crystal & space group & system & method & remark & result \\
\hline
3C-carborundum & F4̄3m & Al replacing Si adjacent to N replacing C, most stable geometry for each charge state & HSE & not checked against measurements & change in defect formation energy at -1.5% volumetric strain under hydrostatic deformation, charge state 0 11 meV; change in defect formation energy at +1.5% volumetric strain under hydrostatic deformation, charge state 0 -11 meV; ΔE_f at -2% biaxial strain in the (001) plane, lowest-energy defect orientation, q = 0 7 meV; ΔE_f at +2% biaxial strain in the (001) plane, lowest-energy defect orientation, q = 0 -31 meV; formation enthalpy change of the defect in charge state 0 with uniaxial loading along [110] to -1% strain, preferred orientation 2 meV; formation enthalpy change of the defect in charge state 0 with uniaxial loading along [110] to +1% strain, preferred orientation -8 meV \\
zinc-blende InP & F-43m & Mo on In's site, in its lowest form at each charge & HSE & - & ΔE_f (q = +1, E_F = E_VBM) at a hydrostatic volume change ΔV/V_0 = -1.5% -49 meV; ΔE_f (q = +1, E_F = E_VBM) at a hydrostatic volume change ΔV/V_0 = +1.5% 48 meV; formation energy at -2% (001) biaxial strain relative to the unstrained crystal, charge state +1, Fermi level at the valence band maximum 6 meV; formation energy at +2% (001) biaxial strain relative to the unstrained crystal, charge state +1, Fermi level at the valence band maximum 182 meV; ΔE^f (q = +1, E_F = E_v, σ ∥ [110], ε = -1%) 35 meV; ΔE^f (q = +1, E_F = E_v, σ ∥ [110], ε = +1%) 46 meV \\
ordered Hf₀.₅Zr₀.₅O₂ & Pc & Ta replacing Hf adjacent to a Zr vacancy defect, chemically ordered alloy, most stable configuration at every charge state & HSE & not checked against measurements & ΔE_f (q = -3, E_F = E_VBM) at a hydrostatic volume change ΔV/V_0 = -1.5% 118 meV; ΔE_f (q = -3, E_F = E_VBM) at a hydrostatic volume change ΔV/V_0 = +1.5% -125 meV; formation energy at -2% (001) biaxial strain relative to the unstrained crystal, charge state -3, Fermi level at the valence band maximum -5 meV; formation energy at +2% (001) biaxial strain relative to the unstrained crystal, charge state -3, Fermi level at the valence band maximum -192 meV; ΔE^f (q = -3, E_F = E_v, σ ∥ [100], ε = -1%) -56 meV; ΔE^f (q = -3, E_F = E_v, σ ∥ [100], ε = +1%) 38 meV \\
rhombohedral LaAlO3 & R-3c & Bi on Al's site, in its lowest form at each charge & HSE & rough, as the host's stress is far from linear; not checked against measurements & ΔE_f (q = +2, E_F = E_VBM) at a hydrostatic volume change ΔV/V_0 = -1.5% 373 meV; ΔE_f (q = +2, E_F = E_VBM) at a hydrostatic volume change ΔV/V_0 = +1.5% -358 meV; formation energy at +2% (001) biaxial strain relative to the unstrained crystal, charge state +2, Fermi level at the valence band maximum -598 meV; ΔE^f (q = +2, E_F = E_v, σ ∥ [100], ε = -1%) 246 meV; ΔE^f (q = +2, E_F = E_v, σ ∥ [100], ε = +1%) -29 meV \\
hexagonal gallium mononitride & - & Mn replacing Ga adjacent to P replacing N, most stable geometry for each charge state & HSE & not checked against measurements & change in defect formation energy at -1.5% volumetric strain under hydrostatic deformation, charge state 0 270 meV; change in defect formation energy at +1.5% volumetric strain under hydrostatic deformation, charge state 0 -264 meV; change in defect formation energy at -2% biaxial strain in the (001) plane for charge state 0 773 meV; change in defect formation energy at +2% biaxial strain in the (001) plane for charge state 0 -753 meV; formation enthalpy change of the defect in charge state 0 with uniaxial loading along [100] to -1% strain, preferred orientation 127 meV; formation enthalpy change of the defect in charge state 0 with uniaxial loading along [100] to +1% strain, preferred orientation -132 meV \\
bcc elemental iron & Im3̄m & substitutional Y & RPBE & this method missed its lab check & formation energy change ΔE_form for a -1.5% hydrostatic change in cell volume 256 meV; formation energy change ΔE_form for a +1.5% hydrostatic change in cell volume -255 meV; strain-induced change in formation energy, (110) biaxial strain of -2% 399 meV; strain-induced change in formation energy, (110) biaxial strain of +2% -365 meV; ΔE^f (σ ∥ [100], ε = -1%) 51 meV; ΔE^f (σ ∥ [100], ε = +1%) -52 meV \\
α-aluminium oxide & - & Ca replacing Al adjacent to Zn replacing Al, most stable geometry for each charge state & HSE & the supercell may bias an open shell's anisotropy; not checked against measurements & ΔE_f (q = -1, E_F = E_VBM) at a hydrostatic volume change ΔV/V_0 = -1.5% 422 meV; ΔE_f (q = -1, E_F = E_VBM) at a hydrostatic volume change ΔV/V_0 = +1.5% -417 meV; formation energy at -2% (001) biaxial strain relative to the unstrained crystal, charge state -1, Fermi level at the valence band maximum 945 meV; formation energy at +2% (001) biaxial strain relative to the unstrained crystal, charge state -1, Fermi level at the valence band maximum -1153 meV; ΔE_form (-1% strain, uniaxial stress ∥ [100], q = -1, E_F at VBM, most stable orientation) 126 meV; ΔE_form (+1% strain, uniaxial stress ∥ [100], q = -1, E_F at VBM, most stable orientation) -258 meV \\
C (carbon) & Fd3̄m & substitutional Al adjacent to interstitial C, most stable geometry for each charge state & HSE & - & change in defect formation energy at -1.5% volumetric strain under hydrostatic deformation, charge state 0 839 meV; change in defect formation energy at +1.5% volumetric strain under hydrostatic deformation, charge state 0 -820 meV; ΔE_f at -2% biaxial strain in the (001) plane, lowest-energy defect orientation, q = 0 1413 meV; ΔE_f at +2% biaxial strain in the (001) plane, lowest-energy defect orientation, q = 0 -2482 meV; formation enthalpy change of the defect in charge state 0 with uniaxial loading along [110] to -1% strain, preferred orientation 291 meV; formation enthalpy change of the defect in charge state 0 with uniaxial loading along [110] to +1% strain, preferred orientation -662 meV \\
alpha-quartz germanium oxide & P3₁21 & N replacing O adjacent to P replacing Ge, most stable geometry for each charge state & HSE & the pair may not be bound; the supercell may bias an open shell's anisotropy; not checked against measurements & ΔE_f (q = +1, E_F = E_VBM) at a hydrostatic volume change ΔV/V_0 = -1.5% -34 meV; ΔE_f (q = +1, E_F = E_VBM) at a hydrostatic volume change ΔV/V_0 = +1.5% 34 meV; formation energy at -2% (001) biaxial strain relative to the unstrained crystal, charge state +1, Fermi level at the valence band maximum -46 meV; formation energy at +2% (001) biaxial strain relative to the unstrained crystal, charge state +1, Fermi level at the valence band maximum 72 meV; ΔE_form (-1% strain, uniaxial stress ∥ [100], q = +1, E_F at VBM, most stable orientation) -26 meV; ΔE_form (+1% strain, uniaxial stress ∥ [100], q = +1, E_F at VBM, most stable orientation) 2 meV \\
CuAu-I ordered In₀.₅Ga₀.₅As & - & Te replacing As, chemically ordered alloy, most stable configuration at every charge state & HSE & not checked against measurements & ΔE_f (q = +1, E_F = E_VBM) at a hydrostatic volume change ΔV/V_0 = -1.5% 90 meV; ΔE_f (q = +1, E_F = E_VBM) at a hydrostatic volume change ΔV/V_0 = +1.5% -88 meV; formation energy at -2% (001) biaxial strain relative to the unstrained crystal, charge state +1, Fermi level at the valence band maximum 200 meV; formation energy at +2% (001) biaxial strain relative to the unstrained crystal, charge state +1, Fermi level at the valence band maximum -154 meV; E_form(ε = -1%) − E_form(ε = 0), uniaxial σ ∥ [100] in tetragonal indexing, q = +1, E_F = E_V, lowest-energy orientation 78 meV; E_form(ε = +1%) − E_form(ε = 0), uniaxial σ ∥ [100] in tetragonal indexing, q = +1, E_F = E_V, lowest-energy orientation -20 meV \\
beta-trisilicon tetranitride & P6₃/m & Si on the N site adjacent to Si on the N site, most stable geometry for each charge state & HSE & the pair may not be bound; not checked against measurements & ΔE_f (q = +2, E_F = E_VBM) at a hydrostatic volume change ΔV/V_0 = -1.5% 781 meV; ΔE_f (q = +2, E_F = E_VBM) at a hydrostatic volume change ΔV/V_0 = +1.5% -773 meV; formation energy at -2% (001) biaxial strain relative to the unstrained crystal, charge state +2, Fermi level at the valence band maximum 2606 meV; formation energy at +2% (001) biaxial strain relative to the unstrained crystal, charge state +2, Fermi level at the valence band maximum -2730 meV; ΔE_form (-1% strain, uniaxial stress ∥ [100], q = +2, E_F at VBM, most stable orientation) 380 meV; ΔE_form (+1% strain, uniaxial stress ∥ [100], q = +2, E_F at VBM, most stable orientation) -393 meV \\
cubic aluminium arsenide & - & Si replacing Al adjacent to an As vacancy defect, most stable geometry for each charge state & HSE & not checked against measurements & change in defect formation energy at -1.5% volumetric strain under hydrostatic deformation, charge state 0 -182 meV; change in defect formation energy at +1.5% volumetric strain under hydrostatic deformation, charge state 0 158 meV; ΔE_f at +2% biaxial strain in the (001) plane, lowest-energy defect orientation, q = 0 166 meV; formation enthalpy change of the defect in charge state 0 with uniaxial loading along [110] to +1% strain, preferred orientation -11 meV \\
bixbyite scandium(III) oxide & - & Mg replacing Sc adjacent to N replacing O, most stable geometry for each charge state & HSE & the supercell may bias an open shell's anisotropy; not checked against measurements & ΔE_f (q = +2, E_F = E_VBM) at a hydrostatic volume change ΔV/V_0 = -1.5% 90 meV; ΔE_f (q = +2, E_F = E_VBM) at a hydrostatic volume change ΔV/V_0 = +1.5% -97 meV; formation energy shift for q = +2 at E_F = E_V under -2% in-plane biaxial strain on (001), energetically preferred orientation 109 meV; formation energy shift for q = +2 at E_F = E_V under +2% in-plane biaxial strain on (001), energetically preferred orientation -55 meV; ΔE_form (-1% strain, uniaxial stress ∥ [110], q = +2, E_F at VBM, most stable orientation) -13 meV; ΔE_form (+1% strain, uniaxial stress ∥ [110], q = +2, E_F at VBM, most stable orientation) -18 meV \\